DFT results

When a free-standing (100) slab of antipolar orthorhombic (Pbca) ZrO2 with 6 cation layers (indexed in a 10.1 × 5.3 × 5.1 Å basis, double-sided H2O adsorption, 4 per side per 27 Å² cell) is calculated with HSE06 on r2SCAN+rVV10 geometries (remark: not checked against measurements; some molecules are loosely bound and turn easily; sensitive to the arrangement of H), the abs. face-to-face vacuum-level offset is 0.01 eV and the ionisation energy minus that of the adsorbate-free film (taken from the bulk valence band edge, mean of both sides) is 0.25 eV. We ran r2SCAN+rVV10 on a freestanding (110)-oriented tetragonal HfO2 (P42/nmc) thin film with a thickness of 6 cation layers (indexed in a 3.6 × 3.6 × 5.2 Å basis, double-sided HCl adsorption, 1 per side per 26 Å² cell) (remark: not checked against measurements; the film left that phase as it relaxed, and what it became depends on the search; sensitive to the arrangement of H) and found that its abs. face-to-face vacuum-level offset is 0.00 eV. We ran LDA on r2SCAN+rVV10 geometries on an unsupported 5-cation-layer Hf0.5Zr0.5O2 (111) slab cleaved from the monoclinic P21/c phase (cations ordered in alternating Hf and Zr planes, 1 H2O per surface, in-plane cell area 49 Å²) (remark: not checked against measurements; sensitive to the arrangement of H) and found that its abs. face-to-face vacuum-level offset is 0.03 eV. When an unsupported monoclinic θ-Al2O3(001) film (C2/m, 6 cation layers) (2×1 slab supercell, top and bottom each binding 3 H2O per 34 Å² cell, (hkl) in the 11.8 × 2.9 × 5.6 Å setting) is calculated with r2SCAN+rVV10 (remark: not checked against measurements; some molecules are loosely bound and turn easily; sensitive to the arrangement of H), the abs. face-to-face vacuum-level offset is 0.48 eV and the ionisation energy minus that of the adsorbate-free film (taken from the bulk valence band edge, mean of both sides) is -1.00 eV. When a free-standing (01-11) film of 6 cation layers cut from hexagonal (P-3m1) La2O3 (2×1 slab supercell, top and bottom each binding 5 H2O per 55 Å² cell, (hkl) in the 3.9 × 3.9 × 6.1 Å setting) is calculated with r2SCAN+rVV10 (remark: not checked against measurements; sensitive to the arrangement of H), the abs. face-to-face vacuum-level offset is 0.00 eV and the ionisation energy minus that of the adsorbate-free film (taken from the bulk valence band edge, mean of both sides) is 0.62 eV.